Relaxed structures from a DFT study of Cu on In's site at the In core of the Lomer edge dislocation in InP (F-43m)

They can include metastable forms and reference structures, such as a clean host or a free molecule. Learned potentials proposed many of the starting structures, and made any amorphous part.

The defect in the dipole's cell (CuIn279P280, charge -2), relaxed in r2SCAN:
560
Lattice="20.6708 -20.9767 -2.0937 20.6722 20.9767 2.0832 0 0 16.707" pbc="T T T"
In 20.71 -18.762 -0.007
P 22.866 -17.257 -0.007
P 18.743 -17.198 -0.005
In 21.271 -12.77 -0.007
In 25.4 -12.807 -0.01
In 17.212 -12.654 -0.005
In 13.13 -12.456 -0.003
P 27.552 -11.352 -0.008
P 23.352 -11.258 -0.007
P 19.283 -11.203 -0.007
P 11.02 -11.103 -0.002
P 15.233 -11.107 -0.001
In 8.934 -6.933 0.008
In 13.087 -6.932 -0.001
In 17.187 -6.834 -0.004
In 21.2 -6.737 -0.007
In 25.362 -6.731 -0.008
In 29.591 -6.657 -0.009
In 33.797 -6.655 -0.008
P 11.012 -5.562 0.014
P 6.943 -5.42 -0.014
P 15.101 -5.44 0.004
P 19.117 -5.224 -0.006
P 23.232 -5.221 -0.007
P 27.416 -5.174 -0.007
P 35.97 -5.172 -0.011
P 31.693 -5.072 -0.009
In 9.591 -1.258 -0.044
In 1.577 -0.761 -0.002
In 5.72 -0.848 -0.01
In 16.304 -0.84 0.003
In 20.465 -0.758 -0.003
In 24.681 -0.73 -0.005
In 28.947 -0.651 -0.008
In 38.706 -0.73 -0.011
In 34.439 -0.649 -0.009
In 12.323 -1.15 0.057
P 20.237 -20.204 2.082
In 23.128 -15.784 2.081
In 19.016 -15.738 2.083
P 25.282 -14.312 2.081
P 21.12 -14.241 2.083
P 17.12 -14.085 2.083
In 19.297 -9.756 2.082
In 23.369 -9.756 2.082
In 27.55 -9.801 2.08
In 11.019 -9.7 2.086
In 15.218 -9.702 2.087
P 8.916 -8.338 2.094
P 13.121 -8.333 2.089
P 17.268 -8.256 2.084
P 25.452 -8.253 2.081
P 21.312 -8.218 2.082
P 29.616 -8.215 2.08
In 11.011 -4.129 2.085
In 7.057 -4.02 2.086
In 14.972 -4.008 2.088
In 18.892 -3.76 2.084
In 23.012 -3.734 2.082
In 27.266 -3.656 2.082
In 36.119 -3.654 2.079
In 31.694 -3.513 2.08
P 9.065 -2.58 2.081
P 12.959 -2.576 2.082
P 5.254 -2.279 2.085
P 16.781 -2.276 2.086
P 20.872 -2.215 2.083
P 25.038 -2.203 2.083
P 38.345 -2.202 2.077
P 29.358 -2.109 2.08
P 34.025 -2.107 2.08
In 8.501 2 2.081
In 13.526 2.022 2.093
In 4.218 2.183 2.086
In 17.821 2.189 2.086
In 22.004 2.218 2.084
In 26.083 2.257 2.082
In 37.303 2.255 2.078
In 29.916 2.749 2.083
In 33.472 2.751 2.078
P 11.021 3.211 2.085
P 6.463 3.612 2.087
P 15.576 3.616 2.085
P 19.846 3.72 2.085
P 23.97 3.78 2.082
P 27.807 4.067 2.083
P 35.581 4.068 2.077
P 31.693 4.466 2.08
In 8.944 8.011 2.086
In 13.101 8.017 2.087
In 17.314 8.173 2.083
In 21.445 8.212 2.082
In 25.503 8.326 2.083
In 29.581 8.522 2.082
P 11.021 9.606 2.086
P 15.164 9.628 2.086
P 19.362 9.719 2.082
P 23.433 9.777 2.081
P 27.481 9.873 2.083
In 21.519 14.244 2.081
In 25.536 14.158 2.074
In 17.357 14.252 2.084
P 19.484 15.759 2.082
P 23.597 15.757 2.076
In 20.71 -18.762 4.171
P 22.866 -17.257 4.17
P 18.744 -17.198 4.172
In 21.271 -12.77 4.172
In 25.399 -12.807 4.171
In 17.212 -12.653 4.171
In 13.131 -12.457 4.174
P 27.552 -11.352 4.168
P 23.351 -11.258 4.171
P 19.283 -11.202 4.171
P 11.021 -11.105 4.174
P 15.233 -11.107 4.173
In 8.945 -6.921 4.175
In 13.085 -6.92 4.173
In 17.185 -6.831 4.171
In 21.202 -6.738 4.17
In 25.363 -6.731 4.17
In 29.591 -6.657 4.168
In 33.795 -6.656 4.169
P 11.016 -5.538 4.174
P 6.928 -5.439 4.174
P 15.103 -5.435 4.171
P 19.121 -5.226 4.172
P 23.234 -5.222 4.17
P 27.417 -5.174 4.17
P 35.966 -5.172 4.167
P 31.692 -5.072 4.169
In 9.64 -1.23 4.176
In 12.38 -1.23 4.176
In 1.573 -0.763 4.176
In 5.722 -0.849 4.175
In 16.306 -0.836 4.173
In 20.468 -0.76 4.171
In 24.682 -0.73 4.172
In 28.948 -0.651 4.169
In 38.704 -0.73 4.166
In 34.438 -0.65 4.168
P 7.933 0.616 4.175
P 14.094 0.617 4.174
P 3.758 0.741 4.176
P 18.279 0.742 4.172
P 22.475 0.773 4.172
P 26.683 0.843 4.17
P 36.702 0.843 4.167
P 30.576 1.371 4.171
P 32.81 1.373 4.166
In 11.021 4.807 4.173
In 6.656 5.104 4.175
In 15.384 5.113 4.173
In 19.586 5.196 4.174
In 23.698 5.242 4.171
In 27.694 5.499 4.172
In 35.693 5.499 4.166
In 31.693 5.817 4.169
P 8.921 6.444 4.174
P 13.12 6.448 4.173
P 17.432 6.666 4.174
P 21.594 6.738 4.172
P 25.595 6.893 4.171
P 29.587 7.13 4.17
P 33.799 7.129 4.168
In 11.022 11.171 4.174
In 15.167 11.181 4.174
In 19.346 11.224 4.171
In 23.419 11.227 4.169
In 27.488 11.275 4.173
P 17.263 12.728 4.172
P 25.445 12.728 4.163
P 13.098 12.763 4.174
P 21.401 12.76 4.169
In 19.703 17.245 4.172
In 23.819 17.214 4.17
P 21.84 18.761 4.171
P 20.239 -20.204 6.26
In 23.132 -15.788 6.261
In 19.018 -15.739 6.261
P 25.286 -14.316 6.259
P 21.123 -14.244 6.261
P 17.121 -14.086 6.259
In 19.297 -9.755 6.259
In 23.369 -9.755 6.259
In 27.551 -9.802 6.257
In 11.019 -9.7 6.261
In 15.218 -9.701 6.259
P 8.916 -8.338 6.255
P 13.121 -8.332 6.257
P 17.268 -8.255 6.259
P 25.453 -8.253 6.258
P 21.311 -8.217 6.26
P 29.616 -8.214 6.257
In 11.011 -4.131 6.264
In 7.056 -4.021 6.261
In 14.973 -4.011 6.256
In 18.893 -3.761 6.259
In 23.013 -3.734 6.258
In 27.267 -3.657 6.258
In 36.119 -3.654 6.256
In 31.694 -3.513 6.257
P 9.065 -2.581 6.27
P 12.96 -2.579 6.268
P 5.254 -2.279 6.265
P 16.781 -2.276 6.258
P 20.872 -2.215 6.259
P 25.039 -2.203 6.26
P 38.345 -2.202 6.255
P 29.358 -2.109 6.257
P 34.025 -2.107 6.257
In 8.502 2.002 6.267
In 13.526 2.023 6.255
In 4.218 2.183 6.266
In 17.821 2.189 6.259
In 22.004 2.218 6.26
In 26.083 2.257 6.259
In 37.303 2.255 6.255
In 29.916 2.749 6.26
In 33.472 2.751 6.255
P 11.021 3.212 6.262
P 6.463 3.613 6.263
P 15.577 3.616 6.261
P 19.846 3.72 6.262
P 23.97 3.781 6.259
P 27.807 4.067 6.26
P 35.581 4.068 6.255
P 31.693 4.466 6.257
In 8.944 8.011 6.263
In 13.1 8.018 6.26
In 17.314 8.173 6.264
In 21.446 8.214 6.26
In 25.5 8.324 6.261
In 29.581 8.522 6.258
P 11.021 9.606 6.262
P 15.164 9.629 6.262
P 19.362 9.721 6.262
P 23.432 9.78 6.261
P 27.478 9.869 6.259
In 25.521 14.142 6.258
In 17.352 14.249 6.261
In 21.51 14.239 6.26
P 23.588 15.749 6.259
P 19.478 15.757 6.261
In 20.716 -18.762 8.349
P 22.874 -17.263 8.349
P 18.747 -17.2 8.349
In 21.271 -12.769 8.348
In 25.4 -12.807 8.346
In 17.212 -12.654 8.347
In 13.13 -12.456 8.35
P 27.553 -11.353 8.345
P 23.352 -11.258 8.347
P 19.283 -11.202 8.348
P 15.233 -11.107 8.346
In 8.934 -6.933 8.341
In 13.088 -6.932 8.348
In 17.187 -6.835 8.348
In 21.201 -6.737 8.348
In 25.363 -6.731 8.347
In 29.592 -6.657 8.345
In 33.797 -6.655 8.346
P 11.013 -5.563 8.336
P 15.102 -5.439 8.342
P 19.118 -5.225 8.349
P 23.233 -5.221 8.347
P 27.417 -5.174 8.348
P 35.969 -5.172 8.345
P 31.693 -5.072 8.346
In 12.325 -1.153 8.294
In 16.302 -0.842 8.342
In 20.466 -0.758 8.346
In 24.681 -0.73 8.348
In 28.947 -0.651 8.346
In 38.706 -0.73 8.343
In 34.439 -0.649 8.346
P 14.098 0.626 8.347
P 18.273 0.74 8.348
P 22.473 0.773 8.349
P 26.681 0.843 8.347
P 36.703 0.843 8.345
P 30.576 1.371 8.348
P 32.81 1.373 8.343
In 11.023 4.816 8.346
In 19.584 5.197 8.35
In 23.697 5.241 8.348
In 27.693 5.499 8.349
In 35.694 5.499 8.343
In 31.693 5.817 8.346
P 13.123 6.452 8.348
P 21.593 6.738 8.349
P 25.594 6.892 8.35
P 29.587 7.13 8.346
P 33.799 7.129 8.345
In 27.488 11.275 8.345
In 19.702 17.245 8.349
In 23.819 17.214 8.348
P 21.839 18.761 8.349
P 11.02 -11.103 8.35
P 6.943 -5.42 8.362
In 9.59 -1.258 8.394
In 1.576 -0.761 8.355
In 5.721 -0.848 8.36
P 7.925 0.622 8.356
P 3.758 0.743 8.354
In 6.661 5.094 8.36
In 15.377 5.104 8.354
P 8.921 6.445 8.35
P 17.427 6.661 8.354
In 11.022 11.171 8.35
In 15.166 11.181 8.351
In 19.347 11.226 8.35
In 23.419 11.227 8.352
P 17.262 12.728 8.351
P 25.446 12.729 8.355
P 13.097 12.763 8.351
P 21.402 12.761 8.351
P 12.913 -2.646 10.33
P 20.266 -20.212 10.436
In 23.132 -15.786 10.434
In 19.017 -15.738 10.437
P 25.285 -14.314 10.434
P 21.122 -14.243 10.436
P 17.121 -14.084 10.436
In 19.298 -9.756 10.436
In 23.37 -9.756 10.436
In 27.551 -9.802 10.434
In 11.015 -9.7 10.439
In 15.222 -9.708 10.435
P 8.917 -8.332 10.436
P 13.124 -8.341 10.432
P 17.268 -8.256 10.438
P 25.453 -8.253 10.435
P 21.312 -8.218 10.436
P 29.617 -8.215 10.434
In 10.942 -4.192 10.443
In 7.134 -3.97 10.435
In 14.988 -4.036 10.435
In 18.886 -3.761 10.437
In 23.008 -3.734 10.436
In 27.265 -3.656 10.436
In 36.126 -3.652 10.433
In 31.695 -3.512 10.434
P 16.764 -2.273 10.439
P 20.863 -2.213 10.436
P 25.034 -2.202 10.437
P 38.356 -2.202 10.432
P 29.357 -2.109 10.434
P 34.03 -2.107 10.435
In 13.478 2.03 10.414
In 4.231 2.181 10.448
In 17.808 2.194 10.428
In 21.999 2.218 10.436
In 26.081 2.257 10.436
In 37.306 2.255 10.432
In 29.916 2.749 10.437
In 33.473 2.751 10.431
P 11.018 3.228 10.43
P 6.478 3.6 10.445
P 15.554 3.6 10.446
P 19.839 3.719 10.438
P 23.967 3.779 10.437
P 27.806 4.066 10.437
P 35.582 4.067 10.432
P 31.693 4.466 10.434
In 8.946 8.009 10.44
In 13.1 8.019 10.437
In 17.314 8.175 10.44
In 21.445 8.213 10.438
In 25.503 8.326 10.437
In 29.581 8.522 10.434
P 11.021 9.606 10.439
P 15.164 9.629 10.439
P 19.362 9.72 10.438
P 23.433 9.778 10.44
P 27.481 9.873 10.434
In 21.519 14.245 10.44
In 25.535 14.157 10.444
In 17.356 14.252 10.439
P 19.484 15.759 10.44
P 23.597 15.757 10.442
P 5.291 -2.266 10.459
In 8.508 1.962 10.481
P 9.139 -2.514 10.55
In 20.716 -18.762 12.522
P 22.874 -17.263 12.52
P 18.747 -17.2 12.524
In 21.271 -12.77 12.524
In 25.4 -12.807 12.522
In 17.211 -12.654 12.524
In 13.13 -12.456 12.527
P 27.553 -11.354 12.522
P 23.352 -11.258 12.524
P 19.283 -11.203 12.524
P 11.021 -11.102 12.528
P 15.233 -11.106 12.526
In 13.098 -6.952 12.527
In 8.925 -6.929 12.528
In 17.19 -6.835 12.526
In 21.201 -6.738 12.524
In 25.363 -6.731 12.523
In 29.592 -6.657 12.522
In 33.798 -6.655 12.523
P 11.026 -5.585 12.527
P 6.948 -5.401 12.528
P 15.099 -5.441 12.528
P 19.118 -5.224 12.525
P 23.232 -5.221 12.524
P 27.416 -5.174 12.524
P 35.971 -5.172 12.521
P 31.694 -5.072 12.522
Cu 9.091 -1.524 12.53
In 12.717 -1.543 12.528
In 1.62 -0.757 12.53
In 5.875 -0.806 12.528
In 16.304 -0.829 12.525
In 20.456 -0.762 12.525
In 24.675 -0.73 12.525
In 28.945 -0.65 12.522
In 38.722 -0.728 12.52
In 34.444 -0.649 12.522
P 8.196 0.49 12.528
P 13.989 0.611 12.527
P 3.831 0.717 12.529
P 18.259 0.754 12.525
P 22.461 0.773 12.526
P 26.676 0.842 12.524
P 36.714 0.84 12.521
P 30.577 1.37 12.525
P 32.812 1.373 12.52
In 11.029 4.812 12.528
In 6.658 5.096 12.528
In 15.377 5.111 12.527
In 19.583 5.196 12.527
In 23.698 5.242 12.525
In 27.694 5.499 12.525
In 35.693 5.5 12.52
In 31.693 5.818 12.522
P 8.923 6.441 12.528
P 13.122 6.454 12.527
P 17.428 6.662 12.527
P 21.592 6.736 12.525
P 25.595 6.893 12.526
P 29.587 7.13 12.523
P 33.799 7.13 12.521
In 11.023 11.171 12.528
In 15.167 11.181 12.528
In 19.349 11.227 12.527
In 23.423 11.23 12.528
In 27.491 11.277 12.523
P 17.264 12.728 12.527
P 25.449 12.731 12.53
P 13.098 12.763 12.528
P 21.405 12.762 12.527
In 19.718 17.249 12.527
In 23.855 17.229 12.528
P 21.861 18.762 12.528
P 9.14 -2.514 14.508
P 20.239 -20.204 14.612
In 23.133 -15.788 14.608
In 19.017 -15.739 14.613
P 25.287 -14.317 14.609
P 21.123 -14.244 14.612
P 17.121 -14.085 14.613
In 19.298 -9.756 14.612
In 23.369 -9.755 14.612
In 27.551 -9.802 14.61
In 11.015 -9.7 14.616
In 15.222 -9.708 14.617
P 8.917 -8.331 14.62
P 13.124 -8.341 14.622
P 17.268 -8.256 14.614
P 25.453 -8.253 14.611
P 21.312 -8.217 14.612
P 29.617 -8.214 14.61
In 10.941 -4.194 14.612
In 7.134 -3.968 14.62
In 14.985 -4.033 14.621
In 18.885 -3.76 14.613
In 23.007 -3.733 14.612
In 27.264 -3.656 14.612
In 36.126 -3.652 14.609
In 31.695 -3.512 14.61
P 5.29 -2.265 14.598
P 16.764 -2.272 14.613
P 20.862 -2.214 14.614
P 25.033 -2.202 14.613
P 38.356 -2.202 14.607
P 29.356 -2.109 14.61
P 34.03 -2.107 14.61
In 8.508 1.962 14.574
In 13.478 2.029 14.64
In 4.231 2.18 14.61
In 17.809 2.194 14.623
In 22 2.218 14.616
In 26.081 2.257 14.613
In 37.306 2.256 14.609
In 29.917 2.749 14.613
In 33.473 2.751 14.608
P 11.019 3.227 14.625
P 6.478 3.599 14.612
P 15.554 3.6 14.607
P 19.839 3.718 14.615
P 23.967 3.78 14.613
P 27.807 4.066 14.613
P 35.582 4.067 14.608
P 31.693 4.466 14.611
In 8.946 8.008 14.615
In 13.1 8.019 14.617
In 17.315 8.175 14.616
In 21.446 8.213 14.613
In 25.504 8.327 14.614
In 29.582 8.522 14.611
P 11.021 9.606 14.616
P 15.164 9.629 14.616
P 19.363 9.72 14.614
P 23.433 9.777 14.614
P 27.482 9.874 14.612
In 21.524 14.247 14.614
In 25.549 14.169 14.613
In 17.359 14.252 14.615
P 19.488 15.759 14.614
P 23.602 15.758 14.613
P 12.91 -2.645 14.727
P 7.924 0.622 16.699
P 14.1 0.626 16.706
P 3.758 0.743 16.705
P 18.274 0.741 16.703
P 22.472 0.773 16.703
P 26.681 0.843 16.7
P 36.703 0.843 16.697
P 30.576 1.371 16.701
P 32.81 1.373 16.696
In 11.024 4.816 16.709
In 6.661 5.094 16.697
In 15.377 5.103 16.699
In 19.584 5.196 16.703
In 23.698 5.242 16.701
In 27.694 5.499 16.701
In 35.693 5.499 16.696
In 31.693 5.818 16.699
P 8.921 6.444 16.706
P 13.123 6.451 16.706
P 17.427 6.66 16.701
P 21.593 6.736 16.701
P 25.595 6.893 16.702
P 29.588 7.13 16.7
P 33.799 7.13 16.698
In 11.023 11.171 16.705
In 15.167 11.181 16.705
In 19.349 11.227 16.702
In 23.423 11.23 16.7
In 27.492 11.277 16.702
P 17.264 12.728 16.703
P 25.449 12.731 16.695
P 13.098 12.763 16.705
P 21.405 12.762 16.7
In 19.719 17.249 16.701
In 23.855 17.228 16.697
P 21.861 18.762 16.698
